Simulation summary

| crystal | space group | system | method | work function [eV] |
|---|---|---|---|---|
| nickel monoboride (NiB) | I41/amd, tetragonal | (110) surface plane, thickness t = 6.2 Å | DFT-PBEsol | 5.4 |